Computed values

crystal & space group & system & method & remark & result \\
\hline
tetragonal Sc$_{2}$MnGe$_{2}$ & P4/mbm & - & HISS & not the ground state & magnetization M 0.87 μ_B/atom \\
cubic RuCuAl$_{2}$ & Fm-3m & substitutional germanium on the aluminum site, 1 of 16 replaced & SOGGA & - & substitutional energy 0.97 eV \\
hcp elemental iron & - & beryllium at a substitutional site, 1 of 36 replaced & DFT-PBEsol & doubtful: it relaxed to a cell whose proportions differ from the given one's by over 8% & substitutional energy 0.02 eV \\
A15 V$_{3}$Pd & Pm-3n & - & optB88-vdW & - & mean density of states in a window of roughly ±0.4 eV centred on E$_{F}$ 1.375 states/eV per atom \\
orthorhombic SrCa$_{4}$Bi$_{2}$O$_{2}$ & Pmm2 & - & SCAN & - & electron effective mass m* 0.17 m_0 \\
orthorhombic In$_{3}$GaAl$_{3}$As$_{7}$ & Imm2 & neutral arsenic vacancy (site 6 of 7), 28-atom host supercell, chemical potentials taken from the elemental phases & DFT-r2SCAN & doubtful: it includes the strain energy of another functional's geometry & defect formation enthalpy ΔH$_{f}$ 3.25 eV \\
Ta8Pt & Fmmm & (001) surface, 20.5 Å film & DFT-HSE06 & - & mean density of states in a window of roughly ±0.2 eV centred on E$_{F}$ 0.696 states/eV per atom \\
PdBiAs & P213 & - & DFT-HSE06 & - & computed band-gap energy 0.00 eV \\
(010) orthorhombic Zr$_{4}$Co surface & Ibam & d$_{slab}$ = 6.3 Å & DFT-r2SCAN & - & average nearest-neighbor distance 2.641 angstrom; separation of the film's two opposite outermost atomic planes 4.252 angstrom; min. internuclear distance 2.604 angstrom \\
(001) orthorhombic Zr$_{2}$Zn$_{3}$ surface & Cmcm & d$_{slab}$ = 8.4 Å & DFT-r2SCAN & - & average nearest-neighbor distance 2.644 angstrom; separation of the film's two opposite outermost atomic planes 6.563 angstrom; min. internuclear distance 2.403 angstrom \\
(11-20) rhombohedral Zr$_{2}$S$_{3}$ surface & R-3 & d$_{slab}$ = 12.3 Å & DFT-PBEsol & - & mean density of states in a window of roughly ±0.2 eV centred on E$_{F}$ 0.381 states/eV per atom \\
rhombohedral YOCl (yttrium oxide chloride) & R-3m & substitutional sulfur on the chlorine site, 1 of 8 replaced & HSE06+D3(BJ) & doubtful: it includes the strain energy of another functional's geometry & substitutional energy 3.35 eV \\